DFT results

compound & symmetry & case & method & calculated band gap [eV] \\
\hline
Mg2N4SiSn & I-42m & - & HSE06 & 2.75 \\
Cu4Pt5Rh & P4/mmm & - & HSE06 & 0.00 \\
Al2BiO5 & C2/c & lattice fixed to that of In2BiO5 & PBEsol & 0.00 \\
AgCu2I4 & P-42m & +2% biaxial strain parallel to (110), zero out-of-plane strain & r²SCAN & 0.00 \\
InTeO3H & P-1 & - & DD-r²SCANH & 3.67 \\
Re3Ta4 & I4/mmm & - & MS-B86bl & 0.00 \\
In3N6Sc2Y & P3m1 & - & MS2 & 1.58 \\
Mg5Pd4Pt & P4/mmm & under +2.25% shear between [100] and [001] & HSE06 & 0.00 \\